DFT results

With hybrid DFT (HSE06), we obtain for Cu<sub>2</sub>Al<sub>3</sub>Mo (Imm2) (remark: doubtful: the cell and its end members may not have kept one structure) an enthalpy of mixing ΔH<sub>mix</sub> from the R32 end members MoAl<sub>5</sub> and MoCu<sub>5</sub> of -198.1 meV atom⁻¹.